Calculated properties

optB88-vdW//rev-vdW-DF2 predicts that RhCp(CO)2 adsorbed on Rh(111) precovered with 10.2 O per nm² (slab cell with a surface area of 1.57 nm²) (remark: the same calculation in rev-vdW-DF2 missed its lab check on clean surfaces; it may split as it lands) has a change in adsorption energy from the clean surface (positive if weaker) of 0.85 eV.
RPBE//rev-vdW-DF2 gives Mo(CH2CHCH2)Cp(CO)2 adsorbed on Mo(110) precovered with 1.7 (Cp) per nm² (slab cell with a surface area of 1.75 nm²) (remark: the same calculation in rev-vdW-DF2 missed its lab check on clean surfaces; an adsorbed state may be short-lived; it may split as it lands) a change in adsorption energy from the clean surface (positive if weaker) of 0.62 eV.
r2SCAN+rVV10//rev-vdW-DF2 gives COOH adsorbed on the (0001) face of ruthenium already covered with 1.3 cyclopentadienyl ligands per square nanometer (slab cell with a surface area of 1.59 nm²) (remark: the same calculation in rev-vdW-DF2 missed its lab check on clean surfaces; the clean surface's cell may differ in width) a change in adsorption energy from the clean surface (positive if weaker) of -0.14 eV.
RPBE//rev-vdW-DF2 predicts that Ir(acac)3 adsorbed on Ir(111) precovered with 3.7 NH per nm² (1.61 nm² cell, acac: acetylacetonate) (remark: the same calculation in rev-vdW-DF2 missed its lab check on clean surfaces; the search may have missed a lower arrangement of the layer; it binds differently on the clean surface) has a change in adsorption energy from the clean surface (positive if weaker) of -1.18 eV.
r2SCAN+rVV10//rev-vdW-DF2 predicts that H2 adsorbed on Al-terminated θ-CuAl2(001) precovered with 2.7 (Cp) per nm² (slab cell with a surface area of 1.83 nm²) (remark: the same calculation in rev-vdW-DF2 missed its lab check on clean surfaces; the clean surface's cell may differ in width) has a change in adsorption energy from the clean surface (positive if weaker) of -0.01 eV.